formula, space group, method, volume per atom [Å3/atom]
CuAg2SiS2Se2, C2, PET-MAD-S 1.6 (machine-learned potential), 22